r²SCAN gives Os$_2$Ca (P6$_3$/mmc, No. 194) a volume of 18 Å³ per atom.

r²SCAN gives CoVGe (Pnma, No. 62) a volume of 13 Å³ per atom.

r²SCAN gives AlGaPt (F$\bar{4}$3m, No. 216) a volume of 17 Å³ per atom.

r²SCAN predicts that K2ZnMo2O8 (P-3m1, no. 164) has a volume of 18 Å³ per atom.

r2SCAN+rVV10 predicts that Bi$_2$Nb$_{13}$Cs (P4/nmm, No. 129) (without spin polarization) has a volume of 24 Å³ per atom.

r2SCAN+rVV10 gives Se$_4$N$_4$ (C2/c, No. 15) a volume of 18 Å³ per atom.

r²SCAN predicts that IrCa (P6$_3$/mmc, No. 194) has a volume of 24 Å³ per atom.

r²SCAN predicts that Mo8Si15P (P4mm) has a volume of 13 Å³ per atom.

r²SCAN gives Ti$_4$N$_5$ (Fmmm, No. 69) a volume of 10 Å³ per atom.

HSE gives Tl2Ta4O11 (C2/c) a volume of 13 Å³ per atom.

r2SCAN+rVV10 predicts that Bi$_2$Sr$_2$O$_4$Se (I4/mmm, No. 139) has a volume of 20 Å³ per atom.

r2SCAN+rVV10 gives RbCuSiTe2Se (C2221) a volume of 30 Å³ per atom.